First-principles data

decomposition of adsorbed SiCl3OC(CH3)(CHC(CH3)(O)) to adsorbed SiCl2OC(CH3)(CHC(CH3)(O)) and adsorbed Cl on the Ru/Si-terminated (110) face of RuSi in the CsCl structure
functional: RPBE//rev-vdW-DF2
energy of the transition state relative to the gas-phase reactant: 1.93 eV

the reaction Ru(Me-amd)2(CO)2* → Ru(Me-amd)2(CO)* + CO* on Ru(0001) precovered with 12.6 Si per nm², 1.59 nm² cell, Me-amd: N,N'-dimethylacetamidinate
functional: r2SCAN+rVV10//rev-vdW-DF2
remark: the same calculation in rev-vdW-DF2 missed its lab check on clean surfaces' barriers; the layer has a lower arrangement that the search missed; the surface itself rearranges; the layer rearranges into a lower form than its reference; the search may have missed a lower arrangement of the layer; DFT didn't follow the whole path
energy of the transition state relative to the gas-phase reactant: -0.79 eV

the reaction Ta(CH3)3Cl2* → Ta(CH3)3Cl* + Cl* on Al-terminated Al3Ta(110)
functional: optB88-vdW//rev-vdW-DF2
remark: the same calculation in rev-vdW-DF2 missed its lab check
energy of the transition state relative to the gas-phase reactant: -0.43 eV

reaction Cu(dmap)2* → Cu(CH3N(CH3)CH2C(CH3)O)(dmap)* + H* on Al-terminated θ-CuAl2(001) precovered with 21.9 Cu per nm², 1.83 nm² cell, dmap: 1-dimethylamino-2-propoxide
functional: rev-vdW-DF2
remark: this method missed its lab check on clean surfaces' barriers; the layer has a lower arrangement that the search missed; the barrier may be far too high, as the path may not begin at the reactant's lowest pose; the surface itself rearranges; the layer rearranges into a lower form than its reference; the layer is metastable
energy of the transition state relative to the gas-phase reactant: -2.85 eV

loss of one H atom from adsorbed NH3 to the Mo(110) surface, leaving NH2* and H*, at a (CH3)3CN precoverage of 1.7 per nm², supercell area of 1.75 nm²
functional: optB88-vdW//rev-vdW-DF2
remark: the same calculation in rev-vdW-DF2 missed its lab check on clean surfaces' barriers; any barrier to entering the layer is left out
energy of the transition state relative to the gas-phase reactant: -0.30 eV

the reaction Hdmap* → dmap* + H* on Ni(111), Hdmap: 1-dimethylamino-2-propanol, dmap: 1-dimethylamino-2-propoxide
functional: RPBE//rev-vdW-DF2
energy of the transition state relative to the gas-phase reactant: 1.29 eV

SiHF3(ads) → SiHF2(ads) + F(ads) on Si-terminated C54-phase TiSi2(111)
functional: RPBE//rev-vdW-DF2
remark: a lower path, on which other bonds change too, may exist
energy of the transition state relative to the gas-phase reactant: 1.51 eV

SiBr3CH3_ads → SiBr2CH3_ads + Br_ads on silicon-terminated Mo3Si(110)
functional: r2SCAN+rVV10//rev-vdW-DF2
remark: the same calculation in rev-vdW-DF2 missed its lab check; DFT didn't follow the whole path
energy of the transition state relative to the gas-phase reactant: -0.42 eV

SiF2I2_ads → SiF2I_ads + I_ads on silicon-terminated tetragonal MoSi2(112)
functional: RPBE//rev-vdW-DF2
energy of the transition state relative to the gas-phase reactant: 0.62 eV

reaction SiH2Cl2* → SiHCl2* + H* on Si-terminated CoSi2(111) precovered with 6.3 CH2CHCH2 per nm², supercell area of 1.12 nm²
functional: RPBE//rev-vdW-DF2
remark: the surface itself rearranges; the search may have missed a lower arrangement of the layer; the barrier may be too low, as DFT didn't follow the whole path; a lower path may have been missed
energy of the transition state relative to the gas-phase reactant: 2.89 eV

BH3* → BH2* + H* on Rh(111) precovered with 23.8 B/nm², supercell area of 1.01 nm²
functional: rev-vdW-DF2
remark: this method missed its lab check on clean surfaces' barriers; the layer has a lower arrangement that the search missed; the surface itself rearranges; counts from the reactant's rearranged layer; the top may be too high, as its layer is in a higher form than the reactant's
energy of the transition state relative to the gas-phase reactant: -1.87 eV
energy of the transition state less that on the clean surface, both relative to the gas: 0.72 eV

reaction Ni(iPr-amd)2* → Ni(CH3CH(CH3)NC(CH3)NC(CH3)CH3)(iPr-amd)* + H* on Al/Ni-terminated NiAl(110) precovered with 2.4 CH3 per nm², 1.64 nm² cell, iPr-amd: N,N'-diisopropylacetamidinate
functional: r2SCAN+rVV10//rev-vdW-DF2
remark: the same calculation in rev-vdW-DF2 missed its lab check on clean surfaces' barriers; the surface itself rearranges
energy of the transition state relative to the gas-phase reactant: -1.06 eV

the reaction ScCl3* → ScCl2* + Cl* on Al/Sc-terminated Al3Sc(111) precovered with 16.4 Al per nm², 1.16 nm² cell
functional: rev-vdW-DF2
remark: this method missed its lab check on clean surfaces' barriers; the barrier may be too high, as the path starts above the reactants' lowest state; the surface itself rearranges; the layer rearranges into a lower form than its reference
energy of the transition state relative to the gas-phase reactant: -1.73 eV
energy of the transition state less that on the clean surface, both relative to the gas: 0.55 eV

the reaction SiCl3N(CH3)2* → SiCl2N(CH3)2* + Cl* on Co/Si-terminated CoSi(100)
functional: rev-vdW-DF2
remark: this method missed its lab check; DFT didn't follow the whole path
energy of the transition state relative to the gas-phase reactant: -0.78 eV

reaction I2* → 2 I* on Ni-terminated δ-Ni2Si(100) (axes b < a < c)
functional: RPBE//rev-vdW-DF2
remark: the saddle is mainly another motion than the bond's breaking; a reactant or product has no intact minimum
energy of the transition state relative to the gas-phase reactant: -0.90 eV

SiHCl3(ads) → SiHCl2(ads) + Cl(ads) on Si-terminated IrSi(011) (axes b < a < c)
functional: RPBE//rev-vdW-DF2
remark: the path may rise further; only an estimate, as no saddle converged
energy of the transition state relative to the gas-phase reactant: 0.42 eV